Calculations on GeSc2SeTe3 [Imm2] (ε = +3% along [001], all other strain components zero) with PBEsol yield an average distance from each atom to its closest neighbor of 2.787 angstrom, a shortest Se–neighbor distance in the first coordination shell of 2.682 angstrom and a largest Se–ligand distance in the first coordination shell of 2.862 angstrom.

With PBE, we obtain for bismuth selenochloride [Pnma] a calculated smallest valence-to-conduction band gap at the same k-point of 1.683 eV.